At the r²SCAN+D3(BJ) level, C10Br22 (P-1, triclinic) shows a density of states within about 0.4 eV of the Fermi level of 0.160 states/eV per atom.
At the DD-r²SCANH level, LaSH (P-6m2, hexagonal) (under 12 GPa pressure) shows a computed smallest direct gap of 3.423 eV.
According to MACE-MPA-0 (machine-learned potential), YAuAg (I4mm, tetragonal) has a lowest optical phonon at the zone centre (negative if imaginary) of 82.06 cm⁻¹.
According to r2SCAN, Ca3Cu2Be2P4 (P-3m1) has a lowest optical phonon at the zone centre (negative if imaginary) of 74.73 cm⁻¹.
At the PBEsol level, Sc2InSbO6 (R3, rhombohedral) (remark: doubtful) shows a mean electron effective mass of 2.04 electron masses.
At the MACE-MPA-0 (machine-learned potential) level, Sr7In3O2 (Cmmm, orthorhombic) (uniaxial strain ∥ [100]: +1%) shows an energy relative to the unstrained cell of 0.396 meV/atom and a uniaxial stress, positive in tension of 0.436 GPa.
According to rMS-RPBEl, Pt2Ag (I4/mmm, tetragonal) has a density of states within about 0.2 eV of the Fermi level of 1.172 states/eV per atom and a mean Fermi velocity of 3.394 10⁵ m/s.
At the vdW-DF-cx level, LaCuAuGa2 (I-4m2, tetragonal) shows a density of states within about 0.2 eV of the Fermi level of 0.577 states/eV per atom.
At the PBEsol level, MnAgF6 (R-3) shows a net magnetic moment of 0.25 μB per atom.
According to r2SCAN, ordered Y2Te0.75Se0.25 (Amm2, orthorhombic) (remark: without LO-TO splitting) has a highest zone-center phonon frequency of 202 cm⁻¹.
At the PBEsol+DMFT level, Co2Ag2Ru (I4mm, tetragonal) shows a largest lasting moment of a d shell in the paramagnet of 1.333 μB, a largest instantaneous moment of a d shell of 1.757 μB and a mass enhancement of the quasiparticles of 3.126.
At the r2SCAN level, Ru6CoNi3 (P4mm, tetragonal) shows a density of states within about 0.2 eV of the Fermi level of 1.156 states/eV per atom, a spin polarisation near the Fermi level of -1.42 % and a largest spin moment on one atom of 1.725 μB.
At the r2SCAN level, ordered Mg2Sc3Hf0.5Zr0.5 (I4/mmm, tetragonal) (-2% isotropic strain within the (001) plane) shows a density of states within about 0.4 eV of the Fermi level of 1.018 states/eV per atom and a mean in-plane stress, positive in tension of -1.147 GPa.
According to r²SCAN+D3(BJ), TaW2SnS8 (P3m1, trigonal) has a density of states within about 0.4 eV of the Fermi level of 0.204 states/eV per atom.
At the PBEsol level, LiRuO3 (R-3) shows a volume of 10.5 Å³ per atom.
At the PBEsol level, Zr2MoAu (P4/mmm, tetragonal) shows a bulk modulus of 154 GPa.
At the r2SCAN level, Ba4AsTe2I (I4/mmm, tetragonal) (lattice fixed to that of Ba4SbTe2I) shows an elastic constant C13 of 8.95 GPa, an elastic constant C33 of 48.74 GPa, an elastic constant C44 of 11.53 GPa, a Poisson's ratio (Hill average) of 0.235, a longitudinal speed of sound in a polycrystal of 3.086 km/s and a transverse speed of sound in a polycrystal of 1.816 km/s.
According to PET-OMat-S (machine-learned potential), 2H-elemental silicon (-1.2% isotropic strain within the (11-20) plane) has an energy relative to the unstrained cell of 3.786 meV/atom and a mean in-plane stress, positive in tension of -2.491 GPa.
At the r²SCAN+rVV10 level, HfSTe (R-3m, rhombohedral) shows a volume of 26.7 Å³ per atom.
According to HSE06, Ca2Ti2SnO8 (C2/m, monoclinic) (uniaxial strain ∥ [001]: -1.5%) has a volume of 12.8 Å³ per atom.
At the PBEsol level, Y2P (P4/nmm) shows a bulk modulus of 79 GPa.
At the HSE06+D3(BJ) level, XeC2O4F2 (C2/m, monoclinic) (under 1 GPa pressure) shows a mean electron effective mass of 1.94 electron masses.
At the PBEsol level, ZrCo2Al (P4/mmm, tetragonal) (P4/mmm chemical order, 67% hetero-pairs) shows a density of states within about 0.4 eV of the Fermi level of 0.634 states/eV per atom, a spin polarisation near the Fermi level of 14.30 %, a largest spin moment on one atom of 0.410 μB and an energy relative to the Fm-3m order of 92.86 meV/atom.
According to PBEsol, BaZn2Si2O7 (Cmcm, orthorhombic) (+1.5% shear, axes [100] and [001]) has a hole mass (harmonic mean over directions) of 2.519 m_e, a median energy of the optical transitions of 10.79 eV, an energy relative to the unstrained cell of 0.494 meV/atom and a shear stress of 0.754 GPa.
According to PBEsol, La2Mn3ZnSn4 (P-4m2, tetragonal) (lattice fixed to that of La2Mn3ZnGe4) has a mean distance to the nearest neighbour of 2.608 Å and a mean distance from the Sn site to its 5 nearest neighbours of 2.500 Å.
At the r2SCAN level, ordered Cd0.5Hg0.5Se0.25Te0.75 (P1, triclinic) shows a volume of 33.9 Å³ per atom.
According to PBEsol, NbPt2Al5 (I4/mmm, tetragonal) has a volume of 15.2 Å³ per atom.
At the LDA level, WMo3S4Se2Te2 (P3m1) (P3m1 order with 4% unlike pairs) (remark: doubtful: it includes the strain energy of another functional's geometry) shows an energy relative to the P3m1 order with 0% unlike pairs of -0.194 meV/atom.
According to LDA, Au5Sn (C2/m, monoclinic) has a density of states within about 0.2 eV of the Fermi level of 0.285 states/eV per atom.
At the r2SCAN level, half-Heusler NbIrGe (F-43m, cubic) shows a formation energy of -0.73 eV per atom.
At the HSE06 level, Na2CuF4 (P2_1/c, monoclinic) (-1.2% isotropic strain within the (010) plane) shows a net magnetic moment of 0.14 μB per atom.
At the TM level, Bi4Te3 (R-3m) (remark: doubtful: it includes the strain energy of another functional's geometry) shows a formation energy of -0.18 eV per atom.